[HSE06] gallium orthovanadate (space group Cmcm): computed direct band gap = 4.84 eV
[PBE] IrSb2 (space group Pa-3): mass density = 10.60 g/cm³, energy above the convex hull of competing phases = 134 meV/atom, cohesion energy = 4.46 eV per atom, D(EF) = 0.94 per eV per atom [experiment: IrSb2 (P21/c): density = 10.98 g/cm³ (300 K)]
[PBE] mercury(II) sulfide (space group Pa-3): computed electronic band gap = 0.00 eV [experiment: HgS (P3121): band gap = 2.0 eV (red form)]
[r2SCAN+U] LiMnFe4O8 (space group C2/m): E_f = -1.83 eV per atom